First-principles data

HSE06-D3(BJ)//r2SCAN+rVV10 run on bulk CaF2 [Fm-3m], etch reaction CaF2(s) + 2 H(Me2amd)(g) → Ca(Me2amd)2(g) + 2 HF(g) (Me2amd = N,N'-dimethylacetamidinate) (remark: only r2SCAN+rVV10 has a lab check's verdict) finished: ΔE_rxn per atom removed (overall reaction) = 5.08 eV
transition-state theory with Eckart tunneling on PBE0-D3(BJ)//ωB97X-D3(BJ) run on formation of RhH(CH3)Cl3 from RhCl3 and CH4 by gas-phase oxidative addition (remark: the same calculation in ωB97M-V missed its lab check on rates; a ground state's spin is unsure; a lower saddle may exist; needs a change of spin, so may be far slower; may be far slower at low pressure; a path in another spin may be far faster) finished: common logarithm of the limiting high-pressure second-order rate constant in cm³/(molecule·s) at 100 °C via the triplet pathway = -25.2, common logarithm of the limiting high-pressure second-order rate constant in cm³/(molecule·s) at 200 °C via the triplet pathway = -22.4, common logarithm of the limiting high-pressure second-order rate constant in cm³/(molecule·s) at 300 °C via the triplet pathway = -20.5, common logarithm of the limiting high-pressure second-order rate constant in cm³/(molecule·s) at 400 °C via the triplet pathway = -19.2